rigid-ion Morse (force field) predicts that calcium scandium oxide (space group P21/m) has an arithmetic mean of the Voigt and Reuss shear moduli of 52.50 GPa, a polycrystalline Young's modulus (Hill) of 138.6 GPa, a Poisson's ratio (Hill) of 0.320, a v_L (polycrystal) of 7.521 km/s, a speed of sound (shear waves, polycrystal) of 3.867 km/s and a Debye temperature derived from elastic moduli of 546.8 K.
EAM (force field) predicts that Ag1 Al2 Ni1 (space group R3m) has an arithmetic mean of the Voigt and Reuss shear moduli of 36.17 GPa, a polycrystalline Young's modulus (Hill) of 97.51 GPa, a C11 of 168.1 GPa, a C12 of 86.85 GPa, a C13 of 74.75 GPa and a C33 of 155.9 GPa.
MACE-MPA-0 (machine-learned potential) predicts that BaHfSe3 (space group R-3c) has a volume per atom of 28.3 Å³/atom.
LDA gives Ca6HfSe5S3 (space group Fmm2) a heat of formation of -2.03 eV atom⁻¹.